The etch step (*O)2SiF2 + HF(g) → (*O)SiF3 + *OH (HF breaking the Si-O back bond; once the site has reacted with 1 HF) on OH-covered SiO2 (101) surface (α-cristobalite model) with 4.9 (Si-O)3Si-OH groups per nm² (1.63 nm² cell) was studied in transition-state theory on rev-vdW-DF2//r2SCAN+rVV10 (remark: r2SCAN+rVV10 missed its lab check on barriers; a higher saddle may lie on the way), where its log10 of the pseudo-first-order rate constant in s⁻¹ per free site, from the gas at 1 Torr and 25 °C equals -11.2, its log10 of the pseudo-first-order rate constant in s⁻¹ per free site, from the gas at 1 Torr and 250 °C equals -5.7, its log10 of the pseudo-first-order rate constant in s⁻¹ per free site, from the gas at 1 Torr and 600 °C equals -2.7, its log10 k (k in s⁻¹) at 25 °C, starting from the adsorbed state equals -10.4, its log10 k (k in s⁻¹) at 250 °C, starting from the adsorbed state equals -0.9 and its log10 k (k in s⁻¹) at 600 °C, starting from the adsorbed state equals 4.2.